We ran r2SCAN+rVV10 on BiYbBr6 in R3, no. 146 and found that its maximum spin moment within an atomic sphere is 0.79 Bohr magnetons.
When C20H40CoN4O12 in P-1 is calculated with r2SCAN+rVV10, the ratio of bulk to shear moduli (K/G) is 2.27, the longitudinal speed of sound is 3.78 km s⁻¹, the transverse sound velocity is 1.99 km s⁻¹, the mean sound velocity vm is 2.22 km s⁻¹, the Debye temp. is 323 K and the theoretical minimum κL is 1.0 W/m·K.
We ran r2SCAN+rVV10 on Sb3As2 in R-3m, no. 166 and found that its absorption cross section per particle volume (C_abs/V) for a small sphere immersed in water, 400 to 700 nm is 2.8 μm²/μm³ and its absorption cross section per particle volume (C_abs/V) for a small sphere immersed in water, 700 to 1350 nm is 0.72 μm²/μm³.
When Zr2Zn in Cmcm is calculated with r²SCAN, the incompressibility is 100 GPa.